[derived from VASP (r2SCAN) and from harmonic phonons (PBEsol)] ThCr2Si2-type Co2P2Sm: CV per unit volume at 298 K from PBEsol harmonic phonons = 2.56 MJ/(m³·K)